| crystal | system | theory | remark | Ir 4f7/2 core-level binding energy (CLBE, Fermi-level reference, aligned to one measured peak) [eV] | XPS chemical shift of Ir 4f7/2 from the substrate component [eV] | initial-state term of ΔE_B(Ir 4f7/2) relative to the substrate line [eV] | final-state contribution to the Ir 4f7/2 core-level shift relative to the substrate peak [eV] |
|---|---|---|---|---|---|---|---|
| 0.25 ML O(fcc)/Ir(111)-(2×2) | surface Ir atom (bonded to H and 9 Ir, and to Si of the adsorbate; 1.1 Å below the adsorbate-free surface's top heavy atom; one of 3 alike) beside reacted trisilylamine (split into H4NSi3 (on Ir and O) and 5 × H (on Ir)), coverage = 0.98/nm2 | r2SCAN ΔSCF on r2SCAN+rVV10 geometries | its lab check passed, but had no case like this; other products may be lower | 60.73 | -0.07 | -0.38 | 0.31 |